DFT results

Q: What does scalar-relativistic LDA give for an isolated K⁰–Xe⁰ atom pair (lowest-energy electronic solution found, vs. two non-interacting atoms) (remark: not checked against measurements)?
A: The interaction energy (1.2 Å apart) is 94.34 eV, the interaction energy (1.3 Å apart) is 67.24 eV, the interaction energy (1.4 Å apart) is 49.11 eV, the interaction energy (1.5 Å apart) is 35.98 eV, the interaction energy (1.6 Å apart) is 26.57 eV and the interaction energy (1.8 Å apart) is 14.46 eV.

Q: What does LAK on r2SCAN geometries give for an O atom (bonded to 1 In, 1 Ga and 1 Zn; to 2 In, 1 Ga and 1 Zn without the defect; 2.18 Å from the defect) at an O vacancy holding one H (charge -1; as H on metal; the missing O was bonded to 2 In and 1 Ga; nearest metals In at 1.9 Å, Ga at 1.9 Å, In at 2.1 Å, Zn at 3.9 Å and Zn at 3.9 Å) in amorphous InGaZnO4 with a low mass density of 5.53 g cm⁻³ (remark: such values missed their lab check; a learned potential made the glass; metals trap two of the electrons, and in HSE06 such forms are almost never as stable as charge +1)?
A: The quadrupole coupling C_Q of ¹⁷O is 2.90 MHz.

Task: estimate the r2SCAN+rVV10 result for AlCl3 on a free-standing MoS2 monolayer (molecular adsorbate, areal density 0.72 nm⁻²).
Answer: deformation energy of the surface 0.03 eV, deformation energy of the adsorbate 0.30 eV, interaction energy of the deformed adsorbate and surface -1.08 eV, nonlocal dispersion term of the adsorption energy -0.36 eV, zero-point energy change on adsorption 0.02 eV and highest harmonic wavenumber of the adsorbate 568 cm-1

Q: What does transition-state theory on r2SCAN+rVV10 (no better than guessing on published processes) give for the initial uptake of MoO2Br2 with no inhibitor on bare C54-TiSi2(001) versus amorphous SiO2 with 4.1 OH per nm² (precursor at 10 Pa) (remark: this method missed its lab check on sticking probabilities; first steps on ideal surfaces, not a film's selectivity; one patch of a glass that a learned potential made; the limits are for a further step that takes 1 s or no time; the slab has a lower form; this approach missed its lab check on selectivity; uptake on TiSi2(001) may be too high)?
A: The lower limit of log10 of the uptake rate on TiSi2(001) over that on SiO2 (250 °C) is 2.2, the lower limit of log10 of the uptake rate on TiSi2(001) over that on SiO2 (400 °C) is 2.8, the lower limit of log10 of the uptake rate on TiSi2(001) over that on SiO2 (550 °C) is 3.2, the upper limit of log10 of the uptake rate on TiSi2(001) over that on SiO2 (250 °C) is 4.6, the upper limit of log10 of the uptake rate on TiSi2(001) over that on SiO2 (400 °C) is 4.7 and the upper limit of log10 of the uptake rate on TiSi2(001) over that on SiO2 (550 °C) is 4.7.

Task: estimate the ωB97M-V/SMD//B3LYP-D4 result for the aqueous HF/acetic acid etch step that breaks the Si-O bond of the SiO2 model cluster Si(OSiH3)F2-OSiH3 (associative route in 1 M pre-associated etchant with 3 extra explicit solvent waters) (remark: this method missed its lab check; the change with temperature is unreliable).
Answer: Gibbs energy barrier at 80 °C (largest rise from the reactants or any minimum reached first) 48.2 kJ/mol and log10 of the Eyring rate per bond in s⁻¹ (80 °C, 1 mol/L of preassociated etchant) 5.7

Q: What does LDA give for polar orthorhombic (Pca21) ZrO2 with Sr on 3.12% of the cation sites and compensating vacancies on 1.56% of the O sites ((001) film at 0% biaxial strain, one quasi-random Zr31SrO63 cell, uniform polarization reversal with the polar and spacer layers swapping roles) (remark: the same calculation in r2SCAN+rVV10 missed its lab check; real films switch at far lower fields)?
A: The intrinsic coercive field from the path's steepest slope (forward) is 8.2 MV/cm and the intrinsic coercive field from the path's steepest slope (backward) is 6.8 MV/cm.

Task: estimate the r2SCAN-D4//PBE0-D3(BJ) result for the gas-phase reaction Al(OEt)3 + NH3 → Al(NH2)(OEt)2 + EtOH (remark: not checked against measurements; the saddle lies below the separated products; the reactants first form a complex; the barrier from the reactants' complex may be much higher).
Answer: activation enthalpy at 298 K (one step, from separated reactants) -46.7 kJ/mol

Q: What does r2SCAN give for an N vacancy in a stack of monoclinic HfO2(001) between TiN(111) electrodes (3.5 Å inside the electrode from interface 1, at a site bonded to 6 Ti, 6.3×10¹³ per cm²) (remark: one site in one model; not checked against measurements)?
A: The formation energy at the electrode's Fermi level (against N2 molecules) is 3.16 eV.

Q: What does PBEsol give for Cl-doped Σ13 (431)[-111] symmetric tilt grain boundary in fcc Cu (1 solute atom per 0.98 nm²) (remark: only its sign in r2SCAN was checked against measurements)?
A: The Rice-Wang change in the work of separation per solute atom (negative if embrittling) (solute left where the cleavage finds it) is -2.71 eV.

Task: estimate the DD-RSH-CAM result for a Ti_Zn center in zinc-blende ZnTe (remark: this method missed its lab check).
Answer: highest stable charge 1 e and lowest stable charge 0.00 e

Q: What does PBEsol ΔSCF on r2SCAN+rVV10 geometries give for a C atom (in CO; bonded to O, and to Ge of the surface) of reacted Mo(CO)6 (split into C5MoO5 (on Ge) and CO (on Ge)) on clean (100) surface of germanium with p(2×2) ordering of buckled dimers (adsorbate coverage of 0.78 per nm²) (remark: not checked against measurements; other products may be lower; less sure, as electrons probably drifted into a level that the hole pulls down)?
A: The core-level C 1s binding-energy shift (relative to C bonded to O and Mo in gaseous hexacarbonylmolybdenum) is -2.10 eV.

Task: estimate the RPBE result for the Σ17 [001](530) STGB of an fcc iridium bicrystal (remark: not checked against measurements).
Answer: work of separation 3.75 J/m²

Task: estimate the RPBE result for RuSi (Pm-3m) ([110] tensile deformation with full transverse and shear relaxation) (remark: not checked against measurements; in r2SCAN an instability sets in before the peak).
Answer: engineering tensile strain at the peak stress 25 %

Q: What does RPBE on rescaled r2SCAN geometries give for an unsupported Ø 0.62 nm nanowire with [001] axial orientation, made of RhSi (Pnma) (14 atoms per unit cell, composition Rh7Si7) (remark: not checked against measurements)?
A: The excess energy over the bulk crystal (0 K) is 1.000 eV/atom and the excess energy per nominal surface area (0 K) is 1.77 J/m².

Task: estimate the optB88-vdW//rev-vdW-DF2 result for the reaction [NiCl2]2(g) + 4 Si2Cl6(g) → Ni2Si(s) + 7 SiCl4(g) (remark: this method missed its lab check, putting depositions too far uphill).
Answer: electronic reaction energy -6.23 eV, reaction free energy with each gas at 1 bar (200 °C) -6.88 eV, reaction free energy with each gas at 1 bar (300 °C) -6.98 eV and reaction free energy with each gas at 1 bar (400 °C) -7.08 eV

Task: estimate the PBEsol result for the band of the O-H stretch of hydrogen-bonded OH bonded to Si (one mode per cell) at the reacting site after the step O-HfCl3* + NH3 → O-HfCl2(NH2)* + HCl (earlier: HfCl4 binds at O-H and loses Cl as HCl) on α-cristobalite SiO2(101) with 4.9 single silanols per nm² (1.6 nm² cell) (remark: not checked against measurements; the product may have lower forms; rough, from few k-points).
Answer: infrared intensity (per cell, summed over both in-plane directions) 2400 km/mol

Task: estimate the r2SCAN+rVV10 result for layered h-AlN (constrained flat) with 8.33% In on the cation sublattice and the dopants restricted to every other c-plane (Al44In4N48 supercell, zero stress).
Answer: mean Bader charge of Al 2.52 e, mean Bader charge of In 1.68 e and mean Bader charge of N -2.45 e

Task: estimate the B2GP-PLYP-D3(BJ)//ωB97X-D3(BJ) result for the gas-phase dissociative electron attachment e⁻ + ZnH(NHtBu) → Zn(NHtBu) + H⁻ (remark: not checked against measurements).
Answer: thermochemical threshold energy at 0 K 2.89 eV

Task: estimate the PBE0-D3(BJ) result for the gas-phase reaction NbH(NMe2)4 → Nb(NMe2)3 + HNMe2 (remark: not checked against measurements).
Answer: reaction enthalpy at 298 K 157.7 kJ/mol and reaction entropy at 298 K and 1 bar 195 J/(mol K)

Q: What does PBEsol give for the Σ17 (223)[1-10] symmetric tilt grain boundary in rock-salt TaC (remark: not checked against measurements)?
A: The work of separation is 5.30 J/m².

Q: What does PBEsol ΔSCF on r2SCAN+rVV10 geometries give for a surface Si atom (bonded to 3 Si, and to B of the adsorbate; level with the adsorbate-free surface's top heavy atom) beside the adsorbed product of the step Si-H* + BCl3 → Si-BCl2* + HCl on Si(100)-(2×1):H with H–Si–Si–H dimers (adsorbate coverage of 0.85 per nm²) (remark: its lab check passed, but had no case like this; the product may have lower forms)?
A: The core-level Si 2p3/2 binding energy (from the vacuum level of the adsorbate-free surface, calibrated to one measured line) is 104.03 eV and the core-level Si 2p3/2 binding-energy shift (relative to the substrate's own line) is 0.04 eV.

Task: estimate the RPBE result for PH3 adsorbed on the clean TiN(100) surface (molecular adsorbate, areal density 0.86 nm⁻²) (remark: the same calculation in r2SCAN+rVV10 missed its lab check; the program warned about an electronic state).
Answer: adsorption energy (negative if bound) -0.15 eV

Task: estimate the r2SCAN+rVV10 result for a freestanding (100)-oriented tetragonal HfO2 (P42/nmc) thin film with a thickness of 8 cation layers (hkl in the 3.6 × 3.6 × 5.2 Å cell setting, 1×2 surface supercell, pristine surfaces) (remark: not checked against measurements; it may have no barrier to the lower form; only metastable).
Answer: spacing between cation layers 1 and 2 (counted from the face with the higher vacuum level) 1.494 Å, spacing between cation layers 2 and 3 (counted from the face with the higher vacuum level) 1.966 Å, spacing between cation layers 3 and 4 (counted from the face with the higher vacuum level) 1.690 Å, spacing between cation layers 4 and 5 (counted from the face with the higher vacuum level) 1.899 Å, spacing between cation layers 5 and 6 (counted from the face with the higher vacuum level) 1.631 Å and spacing between cation layers 6 and 7 (counted from the face with the higher vacuum level) 2.114 Å

Q: What does r2SCAN give for an O atom (bonded to 3 In and 1 Zn; 2.83 Å from the defect) at an O vacancy (charge +2; the missing O was bonded to 2 In and 2 Zn; nearest metals Zn at 2.5 Å, Zn at 2.5 Å, In at 2.5 Å, In at 3.0 Å and Zn at 3.1 Å) in amorphous 2:1:3 indium-gallium-zinc oxide (remark: such values missed their lab check; a learned potential made the glass)?
A: The quadrupole coupling C_Q of ¹⁷O is -2.75 MHz and the field-gradient asymmetry η is 0.74.